Simulation summary

Task: estimate the DFT-r2SCAN result for Cd_{Ag} in AgInSn₂ (P4/mmm) (site fraction 1/9).
Answer: substitution energy E_sub 0.01 eV

Q: What does DFT-HSE06 give for Sn_{Sb} (site 3 of 3) in Ga₂AlAsSb₂ (P2) (site fraction 1/8) (remark: doubtful: it includes the strain energy of another functional's geometry)?
A: The substitution energy E_sub is 1.14 eV.

Task: estimate the SevenNet-l3i5 (machine-learned potential) result for Li_{Si} (site 2 of 3) in Mg₉Si₅ (P6₃/m) (site fraction 1/10).
Answer: substitution energy E_sub 0.26 eV

Task: estimate the r2SCAN+SOC result for Li_{V} in D022 vanadium trialuminide (site fraction 1/9).
Answer: substitution energy E_sub 1.55 eV

Q: What does DFT-HSE06 give for Ga_{Ge} (next to 4 Ni, 1 Pd and 4 Pt) in PdPtNi₂Ge₂ (P4mm) (site fraction 1/8)?
A: The substitution energy E_sub is -0.37 eV.

Task: estimate the DFT-PBEsol result for Ag substituting for Sn (site 1 of 2) in BaSrSn2Se4 (P2/m) (1 in 8) (remark: doubtful).
Answer: substitution energy E_sub 1.31 eV

Task: estimate the PET-MAD-S 1.6 (machine-learned potential) result for In_{Ga} in Mg₂Ir₅GaB₂ (P4/mbm) (site fraction 1/4).
Answer: substitution energy E_sub 1.28 eV

Q: What does DFT (LDA) give for Ga substituting for Cd (site 1 of 4) in Cd6S5Se (R3) (1 in 12) (remark: doubtful: it includes the strain energy of another functional's geometry)?
A: The substitution energy E_sub is 0.85 eV.

Task: estimate the DFT-PBEsol result for Li substituting for Ga in Ta5Ga2C3 (R-3m) (1 in 8) (remark: doubtful).
Answer: substitution energy E_sub 1.40 eV

Q: What does MS-B86bl give for In_{Cd} (site 2 of 2) in BeCd₃O₄ (Pmn2₁) (site fraction 1/12) (remark: doubtful: it includes the strain energy of another functional's geometry)?
A: The substitution energy E_sub is -0.84 eV.

Q: What does DFT-PBEsol give for Al_{Hg} (site 1 of 2) in AgHg₂InS₄ (Cm) (site fraction 1/8)?
A: The substitution energy E_sub is -1.38 eV.

Q: What does DFT-r2SCAN give for In substituting for Ga in Y2Rh3GaGe4 (P-4m2) (1 in 4)?
A: The substitution energy E_sub is 0.33 eV.